Relaxed structures from a DFT study of Zr(NEtMe)4 adsorbed on β-Si3N4(0001) with 6.0 OH and 6.0 NH per nm²

They can include metastable forms and reference structures, such as a clean host or a free molecule. Learned potentials proposed many of the starting structures, and made any amorphous part.

A slab (C12H68N64O9Si45Zr), relaxed in r2SCAN+rVV10 with the first 60 atoms held:
199
Lattice="13.1581 0 0 -6.5791 11.3953 0 0 0 32" pbc="T T F"
H 10.907 0.976 5
H 6.859 1.361 5
H 1.971 1.461 5
H 4.328 4.775 5
H 0.28 5.159 5
H 8.55 5.26 5
H -2.251 8.573 5
H 6.859 8.957 5
H 1.971 9.058 5
H 4.546 1.866 5.36
H -0.657 2.727 5.36
H 9.268 3.005 5.359
H -2.033 5.664 5.36
H 5.922 6.525 5.36
H 2.689 6.803 5.359
H 4.546 9.463 5.36
H -0.657 10.323 5.36
H -3.89 10.602 5.359
N 8.772 0 6.197
Si 10.487 0.212 6.197
Si 7.731 1.379 6.197
Si 1.52 2.207 6.197
N -0.203 2.392 6.197
N 4.609 2.426 6.197
N 8.752 2.779 6.197
N 2.193 3.798 6.197
Si 3.908 4.011 6.197
Si 1.152 5.177 6.197
Si 8.099 6.006 6.197
N -1.97 6.225 6.197
N 6.376 6.191 6.197
N 2.173 6.577 6.197
N -4.386 7.597 6.197
Si -2.672 7.809 6.197
Si 7.731 8.975 6.197
Si 1.52 9.804 6.197
N -0.203 9.989 6.197
N 4.609 10.023 6.197
N -4.406 10.375 6.197
N 4.386 0 7.649
N 10.985 1.02 7.649
N 1.97 1.372 7.649
N 6.782 1.406 7.649
Si 5.059 1.591 7.649
Si -1.152 2.42 7.649
Si 9.251 3.586 7.649
N -2.193 3.799 7.649
N 4.406 4.818 7.649
N 0.203 5.205 7.649
N 8.549 5.171 7.649
Si -1.52 5.389 7.649
Si 5.427 6.218 7.649
Si 2.672 7.384 7.649
N 4.386 7.597 7.649
N -2.173 8.617 7.649
N 1.97 8.969 7.649
N 6.782 9.003 7.649
Si 5.059 9.188 7.649
Si -1.152 10.017 7.649
Si -3.908 11.183 7.649
Si 10.492 0.2 9.097
Si 7.737 1.384 9.108
Si 1.507 2.208 9.103
N -0.22 2.398 9.099
N 4.607 2.413 9.098
N 8.766 2.787 9.1
N 2.188 3.799 9.122
Si 3.91 4.001 9.098
Si 1.159 5.19 9.099
Si 8.082 6.006 9.097
N -1.968 6.205 9.101
N 6.357 6.199 9.099
N 2.181 6.593 9.1
N -4.386 7.597 9.127
Si -2.664 7.795 9.098
Si 7.741 8.991 9.098
Si 1.506 9.806 9.097
N -0.218 9.986 9.095
N 4.618 10.009 9.1
N -4.394 10.39 9.101
N 2.198 11.391 9.116
N 11.001 0.996 10.548
N 4.373 4.83 10.54
N 8.515 5.169 10.549
N 1.949 1.379 10.559
N 6.807 1.404 10.55
Si 5.09 1.595 10.563
Si -1.161 2.408 10.561
Si 9.233 3.59 10.57
N 0.218 5.23 10.554
Si -1.505 5.38 10.562
Si 5.4 6.21 10.553
Si 2.664 7.405 10.561
N -2.156 8.587 10.552
N 1.938 8.972 10.552
N 6.803 9.03 10.554
Si 5.081 9.191 10.562
Si -1.162 10.009 10.557
Si -3.9 11.209 10.561
N -2.187 11.394 10.636
N 10.958 3.795 10.667
N 4.383 7.609 10.662
N 4.606 2.476 11.933
Si 10.462 0.225 12.008
Si 1.555 2.213 12.035
N -0.158 2.435 11.962
N 8.745 2.73 11.989
Si 3.908 4.007 12.013
Si 1.158 5.155 12.017
Si 8.103 6.017 12.005
N -2.021 6.233 11.973
N 6.4 6.233 11.963
N 2.182 6.536 11.976
Si -2.687 7.816 12.013
Si 7.739 8.963 12.017
Si 1.53 9.826 12.011
N -0.179 10.03 11.979
N 4.573 10.043 11.976
N -4.385 10.331 11.97
N 8.776 0.002 12.146
Si 7.672 1.36 12.081
N 2.203 3.801 12.165
N 8.771 7.594 12.164
H 9.537 2.609 12.621
H -0.461 3.158 12.614
H -2.508 5.607 12.615
H 2.969 6.421 12.615
H 6.104 6.967 12.606
H 4.079 9.418 12.613
H -3.605 10.237 12.62
H -0.429 10.838 12.565
H 5.146 2.13 12.738
H 8.452 4.187 13.116
H -1.311 9.073 13.129
H 1.83 0.405 13.208
H 11.865 1.43 13.165
H 5.297 5.218 13.164
H -0.577 5.758 13.191
H 1.873 8.013 13.178
H 6.003 9.562 13.187
O 10.958 1.096 13.306
O 6.666 1.29 13.297
O 4.397 4.873 13.317
O 0.165 5.139 13.318
O 8.599 5.143 13.294
O -2.197 8.691 13.304
O 6.748 8.947 13.319
O 2.035 8.966 13.314
O 1.965 1.356 13.361
H 6.016 1.195 14.713
H 3.738 2.069 14.894
H -0.112 10.151 14.892
H -2.429 11.185 14.905
H 8.554 0.68 15.07
H 9.674 4.243 15.241
H 5.029 3.21 15.275
H 7.408 5.029 15.389
H 2.3 10.392 15.446
C 4.539 2.293 15.605
H 10.14 0.236 15.677
N 5.522 1.188 15.656
H -1.318 9.172 15.725
C 9.074 0.021 15.788
H 10.022 2.611 15.802
C -0.77 10.113 15.762
C -1.744 11.274 15.757
C 9.608 3.576 16.108
C 7.418 4.616 16.402
N 8.204 3.392 16.465
H 4.093 2.452 16.591
H -0.132 10.113 16.649
H 6.378 4.422 16.698
H -2.364 11.276 16.659
H -1.679 4.282 16.933
N 8.582 0.24 17.145
Zr 7.235 1.726 17.075
H 7.797 5.388 17.084
C 10.445 4.14 17.252
H 4.595 10.646 17.508
H 10.063 5.106 17.587
H 2.305 9.675 17.807
H 10.437 3.454 18.103
C 2.512 10.707 18.133
C 4.006 10.86 18.4
H -0.653 11.309 18.428
H 10.811 0.483 18.723
N 6.445 1.903 18.949
H 6.417 4.699 19.032
H 1.961 10.867 19.065
H 4.325 10.168 19.183
C 5.808 0.63 19.255
H 4.729 0.739 19.432
H 8.013 4.057 19.431
C 6.987 4.162 19.79
H 6.249 0.155 20.143
C 6.372 2.808 20.077
H 5.32 2.938 20.379
H 7 4.772 20.694
H 6.876 2.346 20.941

A slab (C12H68N64O9Si45Zr), relaxed in r2SCAN+rVV10 with the first 60 atoms held:
199
Lattice="13.1581 0 0 -6.5791 11.3953 0 0 0 32" pbc="T T F"
H 10.907 0.976 5
H 6.859 1.361 5
H 1.971 1.461 5
H 4.328 4.775 5
H 0.28 5.159 5
H 8.55 5.26 5
H -2.251 8.573 5
H 6.859 8.957 5
H 1.971 9.058 5
H 4.546 1.866 5.36
H -0.657 2.727 5.36
H 9.268 3.005 5.359
H -2.033 5.664 5.36
H 5.922 6.525 5.36
H 2.689 6.803 5.359
H 4.546 9.463 5.36
H -0.657 10.323 5.36
H -3.89 10.602 5.359
N 8.772 0 6.197
Si 10.487 0.212 6.197
Si 7.731 1.379 6.197
Si 1.52 2.207 6.197
N -0.203 2.392 6.197
N 4.609 2.426 6.197
N 8.752 2.779 6.197
N 2.193 3.798 6.197
Si 3.908 4.011 6.197
Si 1.152 5.177 6.197
Si 8.099 6.006 6.197
N -1.97 6.225 6.197
N 6.376 6.191 6.197
N 2.173 6.577 6.197
N -4.386 7.597 6.197
Si -2.672 7.809 6.197
Si 7.731 8.975 6.197
Si 1.52 9.804 6.197
N -0.203 9.989 6.197
N 4.609 10.023 6.197
N -4.406 10.375 6.197
N 4.386 0 7.649
N 10.985 1.02 7.649
N 1.97 1.372 7.649
N 6.782 1.406 7.649
Si 5.059 1.591 7.649
Si -1.152 2.42 7.649
Si 9.251 3.586 7.649
N -2.193 3.799 7.649
N 4.406 4.818 7.649
N 0.203 5.205 7.649
N 8.549 5.171 7.649
Si -1.52 5.389 7.649
Si 5.427 6.218 7.649
Si 2.672 7.384 7.649
N 4.386 7.597 7.649
N -2.173 8.617 7.649
N 1.97 8.969 7.649
N 6.782 9.003 7.649
Si 5.059 9.188 7.649
Si -1.152 10.017 7.649
Si -3.908 11.183 7.649
Si 10.492 0.199 9.096
Si 7.737 1.385 9.11
Si 1.506 2.208 9.103
N -0.22 2.396 9.099
N 4.609 2.413 9.1
N 8.765 2.788 9.099
N 2.188 3.798 9.119
Si 3.909 4 9.095
Si 1.159 5.189 9.098
Si 8.083 6.007 9.098
N -1.968 6.206 9.1
N 6.358 6.197 9.1
N 2.181 6.592 9.099
N -4.386 7.598 9.127
Si -2.664 7.796 9.098
Si 7.742 8.991 9.099
Si 1.506 9.806 9.096
N -0.218 9.988 9.096
N 4.618 10.007 9.1
N -4.393 10.391 9.102
N 2.197 11.391 9.118
N 10.999 0.993 10.548
N 4.371 4.829 10.535
N 8.52 5.171 10.549
N 4.392 0.002 10.639
N 1.946 1.378 10.56
N 6.808 1.406 10.557
Si 5.091 1.599 10.569
Si -1.162 2.405 10.561
Si 9.238 3.593 10.566
N 0.217 5.231 10.551
Si -1.505 5.38 10.559
Si 5.404 6.205 10.555
Si 2.665 7.402 10.56
N -2.154 8.588 10.552
N 1.937 8.97 10.551
N 6.804 9.028 10.555
Si 5.082 9.188 10.562
Si -1.164 10.011 10.554
Si -3.901 11.21 10.563
N 10.961 3.794 10.662
N 4.385 7.605 10.664
N 4.607 2.483 11.937
Si 10.459 0.22 12.007
Si 1.551 2.211 12.038
N -0.163 2.428 11.965
N 8.759 2.732 11.981
Si 3.896 4.008 12.005
Si 1.152 5.156 12.014
Si 8.112 6.015 12.012
N -2.02 6.23 11.97
N 6.407 6.223 11.964
N 2.179 6.537 11.976
Si -2.683 7.814 12.015
Si 7.74 8.961 12.018
Si 1.531 9.825 12.009
N -0.18 10.033 11.979
N 4.569 10.039 11.973
N -4.386 10.331 11.97
Si 7.681 1.373 12.083
N 8.771 0.002 12.152
N 2.194 3.8 12.155
N -4.383 7.596 12.166
H 9.556 2.614 12.607
H -0.465 3.154 12.615
H -2.509 5.607 12.613
H 2.97 6.409 12.607
H 6.105 6.949 12.614
H 4.081 9.413 12.614
H -3.61 10.247 12.626
H -0.435 10.843 12.556
H 5.12 2.139 12.759
H 8.479 4.201 13.148
H 1.883 8.001 13.148
H -1.287 9.064 13.093
H 1.828 0.417 13.233
H 11.862 1.412 13.175
H 5.272 5.21 13.187
H -0.581 5.755 13.194
H 6.006 9.56 13.194
O 10.952 1.084 13.309
O 6.689 1.35 13.316
O 4.358 4.896 13.301
O 0.162 5.137 13.317
O 8.631 5.157 13.303
O -2.168 8.682 13.302
O 6.748 8.941 13.32
O 2.03 8.954 13.306
O 1.968 1.369 13.369
H 6.397 0.74 14.666
H -2.141 10.742 14.663
H 6.559 4.409 14.914
H 9.182 2.304 14.974
H 0.032 9.792 14.986
H 4.13 1.039 15.108
H 2.083 11.255 15.062
H 6.154 6.087 15.285
C 4.61 0.113 15.424
H 11.602 2.577 15.461
H 9.552 3.958 15.464
N 6.056 0.338 15.61
C 6.311 5.099 15.723
C 9.502 2.918 15.822
H 4.208 4.719 15.773
C 0.219 10.469 15.827
C 1.706 10.739 15.948
H 2.255 9.801 16.032
C 10.884 2.464 16.274
H 7.177 5.168 16.38
H -2.431 11.16 16.352
C 5.064 4.646 16.455
H 10.87 1.412 16.567
H 3.077 2.9 16.729
H -0.171 9.987 16.729
H 1.945 11.335 16.838
N 8.487 2.821 16.858
N 5.146 3.274 16.942
Zr 6.684 1.939 17.062
H 11.244 3.058 17.117
H 4.854 5.322 17.3
C 3.866 2.856 17.491
H 8.863 4.736 17.684
H 3.906 1.828 17.863
C 8.685 3.697 17.996
H 3.559 3.493 18.332
H 4.76 0.02 18.529
H 9.516 3.388 18.642
H 7.784 3.71 18.633
N 6.645 0.906 18.836
H 8.653 1.278 19.241
C 5.512 0.136 19.314
H -0.755 10.519 19.605
C 7.785 0.842 19.743
H 1.459 11.181 19.93
H 5.011 0.592 20.178
H 7.306 2.598 20.916
C 7.566 1.55 21.076
H 6.763 1.087 21.651
H 8.473 1.51 21.683

A slab (C12H68N64O9Si45Zr), relaxed in r2SCAN+rVV10 with the first 60 atoms held:
199
Lattice="13.1581 0 0 -6.5791 11.3953 0 0 0 32" pbc="T T F"
H 10.907 0.976 5
H 6.859 1.361 5
H 1.971 1.461 5
H 4.328 4.775 5
H 0.28 5.159 5
H 8.55 5.26 5
H -2.251 8.573 5
H 6.859 8.957 5
H 1.971 9.058 5
H 4.546 1.866 5.36
H -0.657 2.727 5.36
H 9.268 3.005 5.359
H -2.033 5.664 5.36
H 5.922 6.525 5.36
H 2.689 6.803 5.359
H 4.546 9.463 5.36
H -0.657 10.323 5.36
H -3.89 10.602 5.359
N 8.772 0 6.197
Si 10.487 0.212 6.197
Si 7.731 1.379 6.197
Si 1.52 2.207 6.197
N -0.203 2.392 6.197
N 4.609 2.426 6.197
N 8.752 2.779 6.197
N 2.193 3.798 6.197
Si 3.908 4.011 6.197
Si 1.152 5.177 6.197
Si 8.099 6.006 6.197
N -1.97 6.225 6.197
N 6.376 6.191 6.197
N 2.173 6.577 6.197
N -4.386 7.597 6.197
Si -2.672 7.809 6.197
Si 7.731 8.975 6.197
Si 1.52 9.804 6.197
N -0.203 9.989 6.197
N 4.609 10.023 6.197
N -4.406 10.375 6.197
N 4.386 0 7.649
N 10.985 1.02 7.649
N 1.97 1.372 7.649
N 6.782 1.406 7.649
Si 5.059 1.591 7.649
Si -1.152 2.42 7.649
Si 9.251 3.586 7.649
N -2.193 3.799 7.649
N 4.406 4.818 7.649
N 0.203 5.205 7.649
N 8.549 5.171 7.649
Si -1.52 5.389 7.649
Si 5.427 6.218 7.649
Si 2.672 7.384 7.649
N 4.386 7.597 7.649
N -2.173 8.617 7.649
N 1.97 8.969 7.649
N 6.782 9.003 7.649
Si 5.059 9.188 7.649
Si -1.152 10.017 7.649
Si -3.908 11.183 7.649
Si 10.487 0.202 9.104
Si 7.738 1.39 9.099
Si 1.51 2.208 9.106
N -0.211 2.402 9.093
N 4.615 2.408 9.102
N 8.749 2.796 9.095
N 2.196 3.799 9.131
Si 3.915 3.996 9.097
Si 1.159 5.188 9.101
Si 8.082 6.007 9.1
N -1.965 6.21 9.096
N 6.356 6.199 9.101
N 2.188 6.587 9.097
N -4.388 7.599 9.127
Si -2.666 7.794 9.095
Si 7.737 8.992 9.1
Si 1.507 9.807 9.096
N -0.221 9.99 9.1
N 4.61 10.005 9.099
N -4.391 10.393 9.108
N 2.186 11.394 9.112
N 10.977 1 10.536
Si -1.178 2.4 10.545
Si -1.508 5.364 10.55
N -2.162 8.588 10.549
N 1.944 8.97 10.547
N 1.979 1.393 10.573
N 6.802 1.432 10.556
Si 5.085 1.586 10.563
Si 9.237 3.6 10.56
N 10.948 3.795 10.611
N 4.418 4.792 10.55
N 0.215 5.221 10.551
N 8.508 5.175 10.555
Si 5.41 6.213 10.561
Si 2.665 7.401 10.559
N 6.8 9.041 10.554
Si 5.07 9.205 10.572
Si -1.157 9.997 10.562
Si -3.904 11.211 10.566
N 4.386 7.606 10.667
N -2.184 11.391 10.67
N -0.189 2.426 11.921
Si 7.752 1.361 12.02
Si 1.469 2.227 12.025
N 4.555 2.44 11.971
N 8.773 2.743 11.985
Si 3.877 4.019 12.01
Si 1.124 5.151 12.033
Si 8.113 6.019 12.021
N -2.036 6.211 11.954
N 6.407 6.238 11.974
N 2.188 6.508 11.952
Si -2.682 7.795 12.005
Si 7.734 8.968 12.016
Si 1.555 9.828 12.009
N -0.16 10.013 11.974
N 4.574 10.059 11.991
N -4.392 10.355 11.998
N 8.785 0.004 12.138
Si 10.514 0.291 12.08
N 2.179 3.787 12.196
N -4.384 7.607 12.166
H 4.107 1.807 12.629
H 9.591 2.564 12.586
H -2.506 5.585 12.609
H 2.957 6.428 12.614
H 6.113 6.978 12.612
H 4.05 9.441 12.611
H -3.595 10.22 12.622
H -0.455 10.751 12.616
H -0.805 2.134 12.702
H 1.789 0.371 13.144
H 5.296 5.245 13.122
H -1.24 8.985 13.11
H 5.946 9.536 13.095
H 6.032 1.982 13.216
H 8.514 4.21 13.172
H -0.61 5.813 13.164
H 1.872 8.023 13.204
O 10.985 1.221 13.261
O 6.747 1.332 13.317
O 4.395 4.9 13.286
O 0.161 5.245 13.34
O 8.624 5.171 13.318
O -2.14 8.642 13.289
O 2.066 8.97 13.307
O 6.716 8.954 13.293
O 1.832 1.328 13.393
H 12.265 1.192 14.478
H -2.403 10.45 14.569
H 4.108 0.813 14.737
H 2.671 4.992 14.814
H -1.449 3.513 14.893
H 4.783 10.71 15.138
H 4.772 3.355 15.173
H 6.533 10.4 15.197
H 1.129 4.292 15.254
H -4.869 8.678 15.322
C -2.552 11.263 15.286
N 12.546 1.037 15.468
H -3.125 8.479 15.47
C 2.155 4.439 15.603
C 5.721 10.979 15.635
H 10.529 1.462 15.841
N 2.791 3.165 15.869
Zr 1.652 1.495 15.968
C -1.502 3.291 15.962
C -4.038 8.672 16.03
N -3.839 11.169 15.957
H -1.715 11.236 15.999
C 4.228 3.212 16.117
C 11.504 1.805 16.201
H -0.604 3.683 16.447
H 10.802 3.831 16.372
H 4.537 2.241 16.521
H 2.112 5.082 16.494
H 4.489 5.298 16.667
H -4.189 7.843 16.725
H 5.631 10.73 16.691
C -3.968 9.988 16.797
C 4.661 4.306 17.087
H 11.593 1.569 17.262
H 5.73 4.213 17.289
H -4.873 10.094 17.4
H -3.127 9.954 17.51
N 1.132 1.714 17.96
H 4.125 4.234 18.035
H 1.667 3.722 18.098
H -6.379 11.229 18.174
C 0.52 0.683 18.777
C 1.383 2.906 18.762
H -0.369 1.062 19.305
H 3.397 2.377 19.349
H 0.449 3.213 19.262
H 1.204 0.286 19.538
C 2.474 2.727 19.818
H 2.679 3.676 20.317
H 2.188 2.007 20.585

A slab (C12H68N64O9Si45Zr), relaxed in r2SCAN+rVV10 with the first 60 atoms held:
199
Lattice="13.1581 0 0 -6.5791 11.3953 0 0 0 32" pbc="T T F"
H 10.907 0.976 5
H 6.859 1.361 5
H 1.971 1.461 5
H 4.328 4.775 5
H 0.28 5.159 5
H 8.55 5.26 5
H -2.251 8.573 5
H 6.859 8.957 5
H 1.971 9.058 5
H 4.546 1.866 5.36
H -0.657 2.727 5.36
H 9.268 3.005 5.359
H -2.033 5.664 5.36
H 5.922 6.525 5.36
H 2.689 6.803 5.359
H 4.546 9.463 5.36
H -0.657 10.323 5.36
H -3.89 10.602 5.359
N 8.772 0 6.197
Si 10.487 0.212 6.197
Si 7.731 1.379 6.197
Si 1.52 2.207 6.197
N -0.203 2.392 6.197
N 4.609 2.426 6.197
N 8.752 2.779 6.197
N 2.193 3.798 6.197
Si 3.908 4.011 6.197
Si 1.152 5.177 6.197
Si 8.099 6.006 6.197
N -1.97 6.225 6.197
N 6.376 6.191 6.197
N 2.173 6.577 6.197
N -4.386 7.597 6.197
Si -2.672 7.809 6.197
Si 7.731 8.975 6.197
Si 1.52 9.804 6.197
N -0.203 9.989 6.197
N 4.609 10.023 6.197
N -4.406 10.375 6.197
N 4.386 0 7.649
N 10.985 1.02 7.649
N 1.97 1.372 7.649
N 6.782 1.406 7.649
Si 5.059 1.591 7.649
Si -1.152 2.42 7.649
Si 9.251 3.586 7.649
N -2.193 3.799 7.649
N 4.406 4.818 7.649
N 0.203 5.205 7.649
N 8.549 5.171 7.649
Si -1.52 5.389 7.649
Si 5.427 6.218 7.649
Si 2.672 7.384 7.649
N 4.386 7.597 7.649
N -2.173 8.617 7.649
N 1.97 8.969 7.649
N 6.782 9.003 7.649
Si 5.059 9.188 7.649
Si -1.152 10.017 7.649
Si -3.908 11.183 7.649
Si 10.492 0.2 9.096
Si 7.738 1.384 9.108
Si 1.507 2.208 9.103
N -0.219 2.398 9.099
N 4.608 2.413 9.098
N 8.766 2.788 9.1
N 2.188 3.799 9.121
Si 3.909 4.001 9.097
Si 1.159 5.189 9.099
Si 8.083 6.007 9.097
N -1.967 6.205 9.101
N 6.357 6.199 9.099
N 2.18 6.593 9.099
N -4.386 7.597 9.127
Si -2.663 7.795 9.098
Si 7.742 8.991 9.098
Si 1.506 9.806 9.097
N -0.218 9.986 9.096
N 4.618 10.008 9.099
N -4.394 10.391 9.102
N 2.198 11.391 9.116
N 11.002 0.995 10.547
N 4.373 4.83 10.539
N 8.515 5.17 10.549
N 4.393 -0.001 10.636
N 1.949 1.379 10.559
N 6.808 1.404 10.551
Si 5.091 1.595 10.564
Si -1.16 2.408 10.562
Si 9.235 3.591 10.569
N 0.219 5.23 10.555
Si -1.505 5.38 10.563
Si 5.399 6.21 10.551
Si 2.663 7.405 10.56
N -2.156 8.586 10.553
N 1.937 8.972 10.553
N 6.803 9.029 10.554
Si 5.081 9.189 10.56
Si -1.162 10.008 10.557
Si -3.9 11.209 10.562
N 10.959 3.795 10.667
N 4.382 7.608 10.659
N 4.607 2.477 11.932
Si 10.463 0.221 12.005
Si 1.557 2.213 12.037
N -0.157 2.433 11.964
N 8.749 2.731 11.986
Si 3.908 4.008 12.012
Si 1.158 5.156 12.018
Si 8.099 6.018 12.005
N -2.022 6.231 11.975
N 6.397 6.236 11.96
N 2.181 6.538 11.977
Si -2.688 7.815 12.014
Si 7.738 8.964 12.017
Si 1.529 9.827 12.011
N -0.18 10.03 11.979
N 4.572 10.038 11.974
N -4.385 10.332 11.97
N 8.777 0.002 12.145
Si 7.676 1.362 12.079
N 2.203 3.802 12.163
N 8.77 7.594 12.164
H 9.545 2.609 12.612
H -0.462 3.154 12.618
H -2.507 5.604 12.617
H 2.969 6.422 12.614
H 6.101 6.97 12.604
H 4.077 9.413 12.61
H -3.607 10.24 12.622
H -0.431 10.837 12.566
H 5.141 2.129 12.739
H 8.457 4.19 13.124
H -1.311 9.072 13.13
H 1.834 0.411 13.22
H 11.868 1.423 13.165
H 5.296 5.22 13.162
H -0.577 5.752 13.2
H 1.873 8.017 13.184
H 6.001 9.562 13.184
O 10.963 1.085 13.305
O 6.672 1.299 13.297
O 4.397 4.874 13.316
O 0.168 5.137 13.321
O 8.586 5.147 13.298
O -2.196 8.688 13.306
O 6.747 8.948 13.318
O 2.036 8.97 13.316
O 1.973 1.363 13.365
H 6.138 1.256 14.737
H 10.352 3.107 14.767
H 3.889 2.165 14.938
H -0.02 10.213 14.868
H -2.316 11.294 14.889
H 8.759 0.834 15.18
H 10.218 4.827 15.172
H 5.191 3.281 15.348
H 2.472 10.51 15.362
C 10.569 3.859 15.53
H 7.955 4.993 15.55
N 5.655 1.245 15.692
C 4.688 2.364 15.659
H -1.505 3.912 15.652
H -1.261 9.232 15.65
C -0.692 10.158 15.728
C 9.23 0.085 15.842
H 10.302 0.304 15.818
C -1.639 11.341 15.751
C 7.76 4.594 16.549
H 4.237 2.51 16.644
H 6.675 4.453 16.638
H -0.065 10.109 16.622
H -2.268 11.33 16.647
N 8.456 3.341 16.797
C 9.909 3.472 16.849
N 8.66 0.141 17.186
Zr 7.364 1.673 17.154
H 10.319 2.518 17.192
H 8.043 5.356 17.29
H 10.166 4.22 17.616
H 2.299 9.503 17.615
H 4.625 10.43 17.552
C 2.514 10.481 18.075
C 3.995 10.55 18.434
H -0.614 11.204 18.422
H 10.809 0.116 18.895
N 6.497 1.778 18.997
H 1.917 10.542 18.991
H 6.479 4.553 19.085
H 4.254 9.757 19.137
C 5.836 0.508 19.261
H 4.755 0.63 19.415
H 8.057 3.932 19.577
C 7.012 4.027 19.879
H 6.249 0.01 20.149
C 6.395 2.667 20.136
H 5.336 2.789 20.41
H 6.966 4.641 20.78
H 6.878 2.197 21.008

A slab (C12H68N64O9Si45Zr), relaxed in r2SCAN+rVV10 with the first 60 atoms held:
199
Lattice="13.1581 0 0 -6.5791 11.3953 0 0 0 32" pbc="T T F"
H 10.907 0.976 5
H 6.859 1.361 5
H 1.971 1.461 5
H 4.328 4.775 5
H 0.28 5.159 5
H 8.55 5.26 5
H -2.251 8.573 5
H 6.859 8.957 5
H 1.971 9.058 5
H 4.546 1.866 5.36
H -0.657 2.727 5.36
H 9.268 3.005 5.359
H -2.033 5.664 5.36
H 5.922 6.525 5.36
H 2.689 6.803 5.359
H 4.546 9.463 5.36
H -0.657 10.323 5.36
H -3.89 10.602 5.359
N 8.772 0 6.197
Si 10.487 0.212 6.197
Si 7.731 1.379 6.197
Si 1.52 2.207 6.197
N -0.203 2.392 6.197
N 4.609 2.426 6.197
N 8.752 2.779 6.197
N 2.193 3.798 6.197
Si 3.908 4.011 6.197
Si 1.152 5.177 6.197
Si 8.099 6.006 6.197
N -1.97 6.225 6.197
N 6.376 6.191 6.197
N 2.173 6.577 6.197
N -4.386 7.597 6.197
Si -2.672 7.809 6.197
Si 7.731 8.975 6.197
Si 1.52 9.804 6.197
N -0.203 9.989 6.197
N 4.609 10.023 6.197
N -4.406 10.375 6.197
N 4.386 0 7.649
N 10.985 1.02 7.649
N 1.97 1.372 7.649
N 6.782 1.406 7.649
Si 5.059 1.591 7.649
Si -1.152 2.42 7.649
Si 9.251 3.586 7.649
N -2.193 3.799 7.649
N 4.406 4.818 7.649
N 0.203 5.205 7.649
N 8.549 5.171 7.649
Si -1.52 5.389 7.649
Si 5.427 6.218 7.649
Si 2.672 7.384 7.649
N 4.386 7.597 7.649
N -2.173 8.617 7.649
N 1.97 8.969 7.649
N 6.782 9.003 7.649
Si 5.059 9.188 7.649
Si -1.152 10.017 7.649
Si -3.908 11.183 7.649
Si 10.495 0.198 9.096
Si 7.738 1.383 9.106
Si 1.506 2.208 9.101
N -0.22 2.399 9.098
N 4.62 2.414 9.103
N 8.76 2.789 9.101
N 2.19 3.798 9.117
Si 3.91 4 9.096
Si 1.159 5.188 9.098
Si 8.083 6.008 9.098
N -1.97 6.205 9.098
N 6.358 6.197 9.099
N 2.182 6.591 9.098
N -4.386 7.597 9.122
Si -2.665 7.796 9.097
Si 7.742 8.991 9.098
Si 1.505 9.806 9.096
N -0.219 9.993 9.098
N 4.616 10.006 9.101
N -4.39 10.391 9.103
N 2.197 11.393 9.118
N 11.005 0.992 10.546
N 4.381 4.824 10.534
N 0.214 5.228 10.547
N -2.159 8.592 10.546
N 1.943 8.972 10.546
N 1.944 1.379 10.555
N 6.807 1.399 10.566
Si 5.086 1.601 10.574
Si -1.159 2.407 10.562
Si 9.235 3.598 10.565
N 8.516 5.171 10.551
Si -1.507 5.38 10.559
Si 5.407 6.207 10.557
Si 2.665 7.402 10.559
N 6.803 9.028 10.552
Si 5.083 9.185 10.563
Si -1.164 10.009 10.561
Si -3.905 11.21 10.567
N 4.393 0.006 10.659
N 10.958 3.793 10.664
N 4.385 7.604 10.662
N 4.597 2.502 11.931
Si 10.483 0.218 12.008
Si 7.724 1.346 12.04
Si 1.554 2.218 12.03
N -0.16 2.429 11.965
N 8.755 2.726 11.981
Si 3.884 4.035 12.006
Si 1.144 5.162 12.015
Si 8.109 6.019 12.012
N -2.021 6.236 11.964
N 6.406 6.223 11.965
N 2.171 6.539 11.97
Si -2.69 7.815 12.006
Si 7.737 8.963 12.018
Si 1.538 9.812 12.011
N -0.166 10.018 11.969
N 4.582 10.037 11.977
N -4.393 10.333 11.97
N 2.187 3.809 12.148
N -4.387 7.598 12.147
N 2.214 11.386 12.142
H 9.557 2.617 12.603
H -0.46 3.152 12.619
H -2.495 5.616 12.621
H 2.951 6.424 12.618
H 6.103 6.943 12.621
H 4.098 9.415 12.625
H -3.627 10.257 12.638
H -0.467 10.738 12.628
H 4.719 2.005 12.805
H 11.865 1.438 13.18
H 8.452 4.232 13.212
H 5.245 5.234 13.22
H -0.575 5.766 13.224
H 1.865 8.001 13.178
H -1.3 9.001 13.202
H 6.019 9.556 13.228
H 1.841 0.44 13.265
O 10.956 1.106 13.299
O 6.712 1.267 13.306
O 4.324 4.936 13.3
O 0.158 5.135 13.317
O 8.629 5.184 13.316
O -2.211 8.673 13.309
O 6.755 8.929 13.323
O 2.038 8.952 13.306
O 2.015 1.39 13.353
H 6.992 1.484 14.26
H 6.287 3.56 14.434
H 8.959 2.778 14.66
H 4.568 1.847 15.043
H 9.547 0.244 15.183
H 3.18 9.908 15.193
H -2.037 9.868 15.323
H -0.998 11.283 15.373
C 6.185 3.231 15.479
H 4.044 3.466 15.492
C 4.783 2.693 15.699
C 8.56 2.8 15.682
H 5.322 11.057 15.676
N 7.214 2.238 15.787
C 3.18 10.793 15.843
C -1.291 10.382 15.927
H 8.604 3.837 16.037
H -0.417 9.73 16.006
H 6.338 4.132 16.091
H 9.285 2.227 16.284
C 4.563 10.985 16.459
H 1.883 8.572 16.644
H 4.655 2.348 16.729
N 2.109 10.666 16.824
H 11.179 0.507 17.052
H 4.834 10.152 17.109
H -2.8 11.289 17.165
Zr 7.423 0.791 17.348
C -1.862 10.723 17.293
C 2.032 9.344 17.414
H -2.143 9.787 17.803
H 7.226 3.926 18.013
H 2.941 9.079 17.971
N 5.645 0.077 18.117
H 1.194 9.286 18.115
H 5.96 2.93 18.756
N 8.318 1.573 19.033
C 6.838 3.553 18.962
H 3.113 11.393 19.258
H 4.178 0.836 19.443
C 5.124 0.271 19.453
H 6.495 4.411 19.541
C 7.905 2.783 19.718
C 9.397 0.922 19.755
H 10.285 1.569 19.822
H 8.775 3.438 19.882
H -1.664 10.705 19.946
H 5.839 0.814 20.073
H 7.531 2.528 20.724
H 9.097 0.679 20.785
